Computed values

According to HSE06 hybrid DFT, an In atom (bonded to 4 O at 2.08 to 2.16 Å and 1 F at 2.30 Å; bonded to the added F; 0.6 Å into the amorphous Al2O3 from the interface) at an O vacancy with added F (charge +1; 2.3 Å into the amorphous Al2O3 from the interface) in a stack of a-Al₂O₃ on a-InGaZnO₄ (remark: one small model of the interface) has a ground-state In partial charge from intrinsic atomic orbitals of 1.33 e.
At the HSE06 hybrid DFT level, an In atom (bonded to 5 O at 2.00 to 2.34 Å; 2.7 Å into the amorphous In3GaZn2O8 from the interface) in a stack of a-Al₂O₃ on a-In₃GaZn₂O₈ (remark: one small model of the interface) shows a ground-state In partial charge from intrinsic atomic orbitals of 1.25 e.
At the HSE06 hybrid DFT level, an In atom (bonded to 4 O at 2.07 to 2.42 Å and 1 N at 2.10 Å; bonded to the added N; 2.3 Å into the amorphous In2O3 from the interface) at an O vacancy with added NH (charge 0; 1.0 Å into the amorphous In2O3 from the interface) in a stack of a-HfO₂ on a-In₂O₃ (remark: one small model of the interface) shows a ground-state In partial charge from intrinsic atomic orbitals of 1.18 e.